| formula | system | theory | remark | electronic reaction energy [eV] | reaction free energy with each gas at 1 bar (200 °C) [eV] | reaction free energy with each gas at 1 bar (300 °C) [eV] | reaction free energy with each gas at 1 bar (400 °C) [eV] |
|---|---|---|---|---|---|---|---|
| the reaction 2 MoOCl4(g) + 2 SiH4(g) → MoSi2(s) + MoO2Cl2(g) + 3 Cl2(g) + 4 H2(g) | - | optB88-vdW//rev-vdW-DF2 | this method missed its lab check, putting depositions too far uphill | 5.11 | 2.76 | 2.31 | 1.85 |
| reaction MoCp(CO)2(NO)(g) + 8/3 O3(g) → Mo(s) + 4 CO2(g) + 3 CO(g) + 5/2 H2(g) + 1/2 N2(g) | - | rev-vdW-DF2 | this method missed its lab check, putting depositions too far uphill | -17.65 | -22.22 | -23.06 | -23.91 |
| reaction 1/2 [RuCl2(CO)3]2(g) + Zn(C2H5)2(g) → Ru(s) + ZnCl2(g) + C2H4(g) + C2H6(g) + 3 CO(g) | - | rev-vdW-DF2 | this method missed its lab check, putting depositions too far uphill | 1.70 | -1.58 | -2.20 | -2.82 |
| reaction ScCp3(g) + 9/2 SiH2I2(g) → ScSi(s) + 7/2 SiI2(g) + 15/2 C2H2(g) + 9/2 H2(g) + 2 I(g) | - | r2SCAN+rVV10//rev-vdW-DF2 | this method missed its lab check, putting depositions too far uphill | 27.36 | 17.90 | 16.14 | 14.35 |
| the reaction Ir(cod)Cp(g) + 67/4 O2(g) → Ir(s) + 12 CO2(g) + CO(g) + 17/2 H2O(g) | cod: 1,5-cyclooctadiene | r2SCAN+rVV10//rev-vdW-DF2 | this method missed its lab check, putting depositions too far uphill | -68.30 | -70.52 | -71.05 | -71.59 |
| reaction CoCp(CO)2(g) + 2 SiH3N(CH3)2(g) → CoSi2(s) + CpH(g) + 2 HN(CH3)2(g) + 2 CO(g) + 3/2 H2(g) | - | rev-vdW-DF2 | this method missed its lab check, putting depositions too far uphill | 0.50 | -1.58 | -2.01 | -2.44 |
| the reaction WCl5(g) + 5 Zn(C2H5)2(g) → W(s) + 5 Zn(C2H5)Cl(g) + 5 C2H4(g) + 5/2 H2(g) | - | rev-vdW-DF2 | this method missed its lab check, putting depositions too far uphill | 0.03 | -4.88 | -5.74 | -6.61 |
| the reaction Pt(CH3)2(CO)2(g) + H2(g) → Pt(s) + 2 CO(g) + 2 CH4(g) | - | rev-vdW-DF2 | this method missed its lab check, putting depositions too far uphill | -0.78 | -1.93 | -2.17 | -2.40 |
| reaction Ti(CH3)Cl3(g) + 2 SiHCl3(g) + 4 H2(g) → TiSi2(s) + CH4(g) + 9 HCl(g) | - | rev-vdW-DF2 | this method missed its lab check, putting depositions too far uphill | 5.69 | 3.92 | 3.53 | 3.15 |
| the reaction Ni(iPr-dad)2(g) + 19 O2(g) → Ni(s) + 12 CO2(g) + 4 HCN(g) + 14 H2O(g) | iPr-dad: 1,4-diisopropyl-1,4-diazabutadiene | optB88-vdW//rev-vdW-DF2 | this method missed its lab check, putting depositions too far uphill | -71.19 | -78.46 | -79.95 | -81.44 |
| reaction 1/2 [Cu(iPr-amd)]2(g) + 1/2 [Al(N(CH3)2)3]2(g) → Cu(s) + Al(N(CH3)2)2(iPr-amd)(g) + CH3NCH2(g) + 1/2 H2(g) | iPr-amd: N,N'-diisopropylacetamidinate | optB88-vdW//rev-vdW-DF2 | this method missed its lab check, putting depositions too far uphill | 0.54 | -0.99 | -1.26 | -1.54 |